wurtzite aluminum nitride, Be incorporated on the Al sublattice complexed with Si incorporated on the Al sublattice, charge +1, spin 1/2, about Cs symmetry, nucleus: Al with 4 N at 1.89 to 1.90 Å, 2.84 Å from the atom with the most spin / HSE06 (remark: the isotropic part lacks core polarization) / ²⁷Al principal hyperfine constant Aii (smallest in magnitude): 6.19 MHz / aluminum-27 A-tensor principal value ranked second by magnitude: 6.20 MHz / largest-magnitude principal value of the ²⁷Al hyperfine tensor: 7.41 MHz
corundum (alumina), F incorporated on the O sublattice complexed with Zr incorporated on the Al sublattice, charge +1, spin 1/2, about C1 symmetry, nucleus: Al with 6 O at 1.84 to 2.00 Å, 3.56 Å from the atom with the most spin / HSE06 (remark: the isotropic part lacks core polarization) / ²⁷Al principal hyperfine constant Aii (smallest in magnitude): 17.6 MHz / aluminum-27 A-tensor principal value ranked second by magnitude: 17.8 MHz / largest-magnitude principal value of the ²⁷Al hyperfine tensor: 21.2 MHz